First-principles data

[r2SCAN+rVV10] single adsorbed Ru atom at a B step on Ru(0001) with a triangular microfacet and an ordered Ti in every third edge site (remark: this method missed its lab check on barriers; the adatom is metastable, as it's lower once it enters or rearranges the surface; functionals disagree on its spin; the slab's magnetism may be an artefact; the added element's arrangement is assumed): exchange barrier for interlayer transport down the step, measured from the upper-edge site = 0.243 eV
[HISS] 4H-SiC [P6_3mc, #186], Be replacing C, on the quasi-cubic site of C, net spin 1 μB at charge +3 and 0 μB at charge +2 (remark: it has rearranged away from the named sites): ΔQ (+3/+2) = 2.16 amu^½ Å, max. atomic displacement, +3/+2 = 0.27 Å